hexagonal AgF (silver fluoride) (space group No. 194) by r²SCAN => calculated density 7.34 g/cm3, signed distance to the hull of all other phases (positive above) 29 meV atom⁻¹, atomisation energy per atom 3.00 eV per atom [measured: AgF (NaCl type, Fm-3m): cohesive energy = 135.5 kcal/mol, or 2.938 eV per atom; AgF (rock salt (B1), Fm-3m): density = 7.076 g/cm³]